First-principles data

| formula | symmetry | method | compression modulus [GPa] |
|---|---|---|---|
| NiPPbY<sub>2</sub> | P6<sub>3</sub>/mmc, #194 | DFT-r2SCAN | 87 |
| CeRbTe<sub>2</sub> | R-3m, #166 | r2SCAN+rVV10 | 29 |